- rhombohedral Ca$_{2}$Rh$_{3}$Zn [R$\bar{3}$m], neutral calcium antisite on the zinc site, 24-atom cell: HLE17 mean density of states in a window of roughly ±0.4 eV centred on E$_{F}$ 0.589 states/eV per atom
- tetragonal Si$_{4}$CGe$_{3}$ [P$\bar{4}$m2], substitutional phosphorus on the germanium site (site 1 of 2), 1 in 12: GFN1-xTB (tight binding) mean density of states in a window of roughly ±0.4 eV centred on E$_{F}$ 0.174 states/eV per atom
- tetragonal Hf$_{2}$PtPb [P4/mmm]: r2SCAN meta-GGA mean density of states in a window of roughly ±0.4 eV centred on E$_{F}$ 0.812 states/eV per atom, ΔE$_{mix}$ vs. Pm$\bar{3}$m Hf$_{3}$Pb and Pm$\bar{3}$m Pt$_{3}$Pb -323.3 meV per atom
- rhombohedral Ir$_{3}$S$_{8}$ [R$\bar{3}$], substitutional arsenic on the sulfur site (3-fold site), 1 in 24: r2SCAN+SOC mean density of states in a window of roughly ±0.4 eV centred on E$_{F}$ 0.209 states/eV per atom
- orthorhombic ZrTi$_{2}$N$_{4}$ [Cmcm], substitutional gallium on the titanium site, 1 in 12: DFT (PBEsol) mean density of states in a window of roughly ±0.4 eV centred on E$_{F}$ 0.141 states/eV per atom
- cubic Ta$_{3}$Fe [Pm$\bar{3}$n]: HSE06 hybrid DFT mean density of states in a window of roughly ±0.4 eV centred on E$_{F}$ 0.495 states/eV per atom
- triclinic Sn$_{8}$Ge$_{7}$Si [P1]: DFT (PBEsol) (remark: doubtful) mean density of states in a window of roughly ±0.4 eV centred on E$_{F}$ 0.138 states/eV per atom
- tetragonal MnIr$_{2}$Al$_{3}$ [P4/mmm], substitutional lead on the aluminum site (8-fold site), 1 in 12: MS-B86bl mean density of states in a window of roughly ±0.4 eV centred on E$_{F}$ 0.309 states/eV per atom, degree of spin polarisation around E$_{F}$ -18.42 %, total magnetic moment per cell 10.58 μB, largest atomic spin magnetic moment 2.740 μB
- TaC [P63/mmc]: r2SCAN meta-GGA mean density of states in a window of roughly ±0.4 eV centred on E$_{F}$ 0.354 states/eV per atom
- tetragonal La$_{2}$Ir$_{3}$PtSn$_{4}$ [P$\bar{4}$m2], neutral interstitial platinum, 30-atom cell: HSE06 hybrid DFT mean density of states in a window of roughly ±0.4 eV centred on E$_{F}$ 0.479 states/eV per atom
- tetragonal AuCu$_{5}$Ga$_{2}$ [I4/mmm]: r2SCAN meta-GGA mean density of states in a window of roughly ±0.4 eV centred on E$_{F}$ 0.287 states/eV per atom
- monoclinic Co$_{2}$Ni$_{3}$ [C2/m]: HSE06 hybrid DFT (remark: doubtful: the cell isn't fully relaxed) mean density of states in a window of roughly ±0.4 eV centred on E$_{F}$ 0.348 states/eV per atom, degree of spin polarisation around E$_{F}$ -39.37 %, largest atomic spin magnetic moment 2.127 μB
- TiCoSn [Pnma], Cd substituting for Sn, 1 in 8: DFT (PBEsol) (remark: doubtful: the average over energy may be far from the value at the Fermi level itself, and can even change the other way) mean density of states in a window of roughly ±0.4 eV centred on E$_{F}$ 0.591 states/eV per atom
- rhombohedral FeNi$_{2}$GeO$_{6}$ [R3]: r2SCAN meta-GGA (remark: doubtful) mean density of states in a window of roughly ±0.4 eV centred on E$_{F}$ 0.241 states/eV per atom, degree of spin polarisation around E$_{F}$ 98.78 %
- Hf2Zr4Nb2CN7 [Cm], far pair: OFR2 mean density of states in a window of roughly ±0.4 eV centred on E$_{F}$ 0.360 states/eV per atom
- BaCu3S3 [Pm-3n], neutral Cu-on-S antisite, 28-atom cell: DFT (PBEsol) mean density of states in a window of roughly ±0.4 eV centred on E$_{F}$ 0.303 states/eV per atom
- tetragonal Ti$_{2}$Rh [I4/mmm]: WC mean density of states in a window of roughly ±0.4 eV centred on E$_{F}$ 0.644 states/eV per atom
- Zr10FeSb5 [C2]: DFT-LDA mean density of states in a window of roughly ±0.4 eV centred on E$_{F}$ 0.878 states/eV per atom, degree of spin polarisation around E$_{F}$ -0.12 %, largest atomic spin magnetic moment 1.201 μB
- trigonal Ga$_{6}$Al$_{2}$N$_{7}$P [P3m1], neutral phosphorus antisite on the nitrogen site (site 5 of 7), 48-atom cell: r2SCAN+D3(BJ) mean density of states in a window of roughly ±0.4 eV centred on E$_{F}$ 0.055 states/eV per atom
- tetragonal Hf$_{2}$FeIr$_{2}$CoGa$_{2}$ [P$\bar{4}$m2], neutral cobalt vacancy, 32-atom cell: N12 (remark: doubtful) mean density of states in a window of roughly ±0.4 eV centred on E$_{F}$ 0.337 states/eV per atom, degree of spin polarisation around E$_{F}$ 10.09 %, total magnetic moment per cell 1.336 μB
- trigonal Ba$_{3}$NbTi$_{2}$O$_{9}$ [P$\bar{3}$m1]: r2SCAN meta-GGA mean density of states in a window of roughly ±0.4 eV centred on E$_{F}$ 0.208 states/eV per atom
- tetragonal RuNi$_{4}$ [I4/m], neutral carbon interstitial, 30-atom cell: r2SCAN meta-GGA (remark: doubtful: the average over energy may be far from the value at the Fermi level itself, and can even change the other way) mean density of states in a window of roughly ±0.4 eV centred on E$_{F}$ 1.390 states/eV per atom
- L12 Ni$_{3}$Si, substitutional lithium on the nickel site, 1 in 24: DFT (PBEsol) mean density of states in a window of roughly ±0.4 eV centred on E$_{F}$ 0.527 states/eV per atom
- ScZrS3 [P-6c2]: r2SCAN meta-GGA mean density of states in a window of roughly ±0.4 eV centred on E$_{F}$ 0.258 states/eV per atom, arithmetic mean of the Voigt and Reuss shear moduli 39.48 GPa, Hill-averaged Young's modulus 93.22 GPa, elastic tensor component C$_{11}$ 80.72 GPa, elastic tensor component C$_{12}$ 27.07 GPa, elastic tensor component C$_{13}$ 17.62 GPa